Simulation summary

Compound & Space group & Case & experiment & Functional & Remark & Electron affinity χ [eV] \\
\hline
polar orthorhombic HfO₂ & Pca2₁, no. 29 & (100) surface, 5.3 Å film & HfO2 (phase not stated): electron affinity 2.7 eV & HSE06@PBE & - & 2.6 \\
Ga2AlP2As & P3m1 & (11-20) surface, 7.9 Å film & - & r2SCAN+D3(BJ)-ATM & - & 4.1 \\
SnO & Pmn2₁, no. 31 & two-dimensional (2D) nanosheet, 2 layers & SnO (P4/nmm): electron affinity 3.8 eV (printed film about 4 nm thick, UPS) & r2SCAN+D3(BJ) & - & 3.0 \\
ordered Sn₀.₅Ge₀.₅N & Ima2, no. 46 & (010) surface, 11.7 Å film & - & SCAN & - & 3.8 \\
ZnP₂O₆ & C2/c, no. 15 & (001) surface, 4.7 Å film & - & RPBE & - & 5.1 \\
Ba₂ZrS₄ & I4/mmm, no. 139 & (100) surface, 9.9 Å film & - & PBEsol & - & 3.3 \\
ZrSiO4 & I41/amd & (110) surface, 4.7 Å film & - & r2SCAN & - & 3.7 \\
AlH3 & R-3c & (11-20) surface, 9.0 Å film & - & PBE0@PBE & - & 3.9 \\
InGaNAs & R3m, no. 160 & (112̄0) surface, 7.2 Å film & - & PBEsol & - & 4.4 \\
ordered Sn₀.₅Ge₀.₅Se & - & two-dimensional (2D) nanosheet & - & HSE06 & doubtful & 3.5 \\
InGaSSe & R3m, no. 160 & two-dimensional (2D) nanosheet, 3 layers & - & PBE0@PBE & doubtful & 4.2 \\
Bi₃SbSe₆ & - & neutral V_Se (site 2 of 6) in a sheet, 20-atom cell & - & TPSS & doubtful & 4.6 \\
W₂MoS₆ & Cm, no. 8 & two-dimensional (2D) nanosheet, 1 layer & - & LDA & - & 4.2 \\
Ga₂AlSb₃ & Imm2, no. 44 & (100) surface, 8.7 Å film & - & HSE06@PBE & - & 3.7 \\
PbSi₂ & P3m1, no. 156 & (112̄0) surface, 4.2 Å film & - & PBE & - & 4.3 \\
BiSbSe₂Te & R3m, no. 160 & two-dimensional (2D) nanosheet, 1 layer & - & PBE+D3(BJ) & - & 4.6 \\
wolframite-type ScTaO₄ & - & (001) surface, 7.7 Å film & - & PBEsol & - & 3.5 \\
LiBGeO₄ & I4̄, no. 82 & (100) surface, 11.4 Å film & - & LDA & - & 4.2 \\
W₂MoS₅Se & Cm, no. 8 & two-dimensional (2D) nanosheet, 1 layer & - & PBE+D3(BJ) & doubtful & 3.7 \\
Sc₂BiO₄Br & P4/mmm, no. 123 & (101) surface, 7.2 Å film & - & r2SCAN & - & 2.3 \\
GaTe & - & sheet & - & PW91 & - & 3.6 \\
GeBiSbTe4 & R3m & sheet, 1 layer & - & r2SCAN+rVV10 & doubtful & 4.7 \\
PbS & P6₃mc, no. 186 & (101̄0) surface, 3.6 Å film & PbS (Fm-3m): electron affinity 4.6 eV (300 K) & r2SCAN & - & 3.3 \\
3R-WS2 & R3m & sheet, 3 layers & - & PBE+rVV10L & doubtful & 4.0 \\
ordered Sn₀.₅Ge₀.₅O₂ & P4̄2₁m, no. 113 & (100) surface, 9.2 Å film & - & PBE & - & 6.2 \\
PbZrBr₆ & P312, no. 149 & two-dimensional (2D) nanosheet, 2 layers & - & r2SCAN+D3(BJ) & - & 4.2 \\
Mg₅ZnO₆ & C2/m, no. 12 & (100) surface, 19.2 Å film & - & PBE & - & 1.9 \\
InP & - & (110) film, about 8 Å thick, with Sb for the outermost P & - & RPBE & - & 3.5 \\
Hf₂ZrTiS₈ & P2/m, no. 10 & two-dimensional (2D) nanosheet, 2 layers & - & PBE+D3(BJ) & - & 5.6 \\
YVO₄ & I4₁/amd, no. 141 & (110) surface, 5.0 Å film & - & PBEsol & - & 4.5 \\
orthorhombic CsPbBr₃ & - & (010) surface, 9.1 Å film & - & LDA & - & 2.8 \\
ordered PbS₀.₅Se₀.₅ & R3m, no. 160 & (112̄0) surface, 4.2 Å film & - & HSE06@PBE & - & 3.0 \\